Calculations on silver hexafluorotantalate [P4₂/mcm, No. 132] with r2SCAN with spin–orbit coupling yield a valence spin splitting of 0.00 meV, a valence spin splitting coefficient α of 0.00 eV Å, a conduction spin splitting of 0.00 meV and a conduction spin splitting coefficient α of 0.00 eV Å.